MACE-MPA-0 (machine-learned potential) gives AgIr$_{2}$Ru$_{3}$ (P3m1) a formation energy of 0.15 eV/atom.
r²SCAN+rVV10 gives ordered Zr$_{0.5}$Ti$_{0.5}$Te$_{2}$Br$_{2}$ (C2) a formation energy of -1.09 eV/atom.
MACE-MPA-0 (machine-learned potential) predicts that GaPd$_{2}$LaMg (I$\bar{4}$m2) has a bulk modulus of 68 GPa.
evGW@r²SCAN predicts that ordered MgGe$_{2}$Te$_{0.5}$SSe$_{1.5}$ (Cm) has a computed band gap of 0.68 eV.
PBE0 gives AlInSbBi (Pmm2) (under biaxial strain of -0.8% in the (010) plane) (remark: doubtful: the run may have ended in a false, metastable or unconverged electronic or spin state) a computed band gap of 0.37 eV.
MACE-MPA-0 (machine-learned potential) gives RbInSe (Cmcm) (-1% uniaxial strain along [010]) a volume of 35.3 Å³/atom.
MGGAC gives spinel silicon nitride (under biaxial strain of +3% in the (111) plane) a computed band gap of 3.68 eV. In the lab, unstrained Si3N4 (c (cubic), Fd-3m) shows a band gap of 4.8 eV.
DFT-PBEsol predicts that InScN2 (I-42d) (remark: without LO-TO splitting) has a highest zone-center phonon of 609 cm-1.